Calculated properties

* CsNaPd4As4 [Pmc21], (100) surface: r2SCAN meta-GGA surface formation energy 0.3 J/m^2